Nb2CuCS2 (P3m1, trigonal), at 10 GPa / MN15-L / calculated E_g: 0.00 eV
BaLa2Cu (P4mm) / optPBE-vdW / D(E) averaged from about 0.2 eV below to about 0.2 eV above E_F: 1.329 states/eV per atom / mean Fermi velocity ⟨v_F⟩: 2.804 10⁵ m/s
Hf3NbCN3 (Pmm2, orthorhombic) / hybrid DFT (HSE06) / calculated E_g: 0.00 eV
B1 aluminum nitride, +2.4% biaxial strain in the (001) plane, other dimensions held / hybrid DFT (HSE06) / calculated E_g: 5.41 eV; vs measured: unstrained AlN (adamantine, P63mc): band gap = 6.2 eV (300 K)
ZnInAlSeS3 (P1, triclinic) / hybrid DFT (HSE06) / cell volume per atom: 23.8 Å³/atom
Sr4ZnIn (P4/mmm, tetragonal) / hybrid DFT (HSE06) / cell volume per atom: 40.1 Å³/atom
α-ThSi2-type LaGe2 (I41/amd) / DFT (PBEsol) / D(E) averaged from about 0.2 eV below to about 0.2 eV above E_F: 0.389 states/eV per atom
VGaRu2 (P4/mmm) / hybrid DFT (HSE06) / Debye temperature (elastic): 521.2 K
La4AgAl (P4/mmm, tetragonal) / BEEF-vdW / cell volume per atom: 31.1 Å³/atom
SrCuGe2Si (I4mm) / DFT (r2SCAN) / cell volume per atom: 19.2 Å³/atom
GaAlB3N5 (R3m, rhombohedral) / hybrid DFT (HSE06) / m_e*: 0.44 m0
V2GaC MAX phase / LAK / D(E) averaged from about 0.2 eV below to about 0.2 eV above E_F: 0.585 states/eV per atom / relative energy E_rel (reference: R3m structure): -12.59 meV/atom
ZnHgBi2As2 (Pm) / PET-OMat-S (machine-learned potential) / cell volume per atom: 26.7 Å³/atom
ordered Sn2.5Ge1.5C (Cm, monoclinic) / DFT (PBEsol) / formation energy: 0.46 eV/atom
ordered In0.2Al0.8N (Imm2, orthorhombic) / DFT (PBEsol) / bulk modulus B: 185 GPa
ZnAl2Se4 (I-42m), -1% biaxial strain in the (110) plane / HISS (remark: without LO-TO splitting) / highest-frequency Γ mode without LO–TO splitting: 425 cm^-1